According to HISS, a (100)-oriented surface of Rb2NiS2 (Immm, orthorhombic) (10.3 Å film) has a computed E_gap of 0.86 eV.
At the PBEsol level, a neutral H interstitial in Cu2Si (P-62m, hexagonal) (27-atom cell) shows a mean density of states in a window of roughly ±0.4 eV centred on EF of 0.269 states/eV per atom.